Computed values

* gaseous ReMe⁺, sextet, cation of: methylrhenium: ωB97X-D3(BJ) Re-C internuclear distance 2.042 Å